Calculated properties

Task: estimate the PBEsol+SOC result for Ti2MoGa2 [P4/mbm, tetragonal].
Answer: mean density of states in a window of roughly ±0.2 eV centred on EF 0.667 states/eV per atom

Q: What does HSEsol give for IrCo4Al5 [P4/mmm]?
A: The mean density of states in a window of roughly ±0.2 eV centred on EF is 0.216 states/eV per atom.

Task: estimate the DFT (PBEsol) result for HfCoNiSi2 [Cccm, orthorhombic] ((001) in-plane biaxial strain of +2.4%).
Answer: mean density of states in a window of roughly ±0.2 eV centred on EF 0.621 states/eV per atom, energy relative to the unstrained structure 17.86 meV per atom and mean in-plane stress (negative in compression) 8.880 GPa

Task: estimate the mTASK result for MgMoN2 [R-3m, rhombohedral].
Answer: mean density of states in a window of roughly ±0.2 eV centred on EF 0.275 states/eV per atom and Fermi-surface average of vF 4.846 10⁵ m/s

Task: estimate the DFT (r2SCAN) result for AgGe [P6/mmm] (remark: doubtful).
Answer: mean density of states in a window of roughly ±0.2 eV centred on EF 0.453 states/eV per atom

Q: What does SG4 give for Ta2GaC MAX phase (at 16 GPa)?
A: The mean density of states in a window of roughly ±0.2 eV centred on EF is 0.334 states/eV per atom.

Task: estimate the HSE12s result for CoPd2PtTe6 [R-3] (at 1 GPa).
Answer: mean density of states in a window of roughly ±0.2 eV centred on EF 0.334 states/eV per atom

Task: estimate the DFT (r2SCAN) result for RhZn2Ga [P2_1/m, monoclinic] ((001) in-plane biaxial strain of -0.5%).
Answer: mean density of states in a window of roughly ±0.2 eV centred on EF 0.361 states/eV per atom, energy relative to the unstrained structure 0.621 meV per atom and mean in-plane stress (negative in compression) -1.247 GPa